Computed values

## CdHg₄Te₆Zn [Cm]
r²SCAN results
volume: 34.2 Å³/atom

## CNNb₂ [P3m1], +1.5% equibiaxial strain in (0001)
PBEsol results
strain normal to the (0001) plane: -2.364 %

## Sr2RuSnO6 [I4/m]
MACE-MPA-0 (machine-learned potential) results
lowest optical phonon at the zone centre (negative if imaginary): -70.86 cm⁻¹

## Br₂LuO₂Sc [P4mm], -3.6% equibiaxial strain in (001)
PBE0 results
theoretical smallest direct gap: 6.169 eV